crystal  symmetry  theory  result
CsCaBi  P4/nmm  r2SCAN+rVV10  bulk elastic modulus 18 GPa
CrPd7Si  P4/nmm  r2SCAN meta-GGA  highest magnetic moment on any atom 3.42 Bohr magnetons; net magnetization 0.00 T; abs(P(EF)) 0.0 %; energy advantage of parallel spin alignment over the best alternative arrangement -402 meV per magnetic atom